First-principles data

Calculations on Ba3SbI3 (space group Pm-3m, cubic) with G0W0 with the Wannier-Mott model (from r²SCAN) yield a lowest zero-momentum exciton energy E_X (G0W0/BSE) of 1.88 eV.